Computed values

Compound, Symmetry, Theory, Remark, Result
cubic Laves phase HoRh2, -, r²SCAN, "metallic, and in good metals electrons carry most of the heat", bulk modulus divided by modulus of rigidity 2.55; speed of longitudinal sound waves 4.70 km/s; sound velocity v_T (shear mode) 2.39 km/s; mean acoustic wave velocity 2.67 km/s; T_D 308 K; minimal lattice thermal conductivity (k_min) 0.79 W/mK
BaCrO6Se, C2, r²SCAN, -, average volume per atom 14 Å³ per atom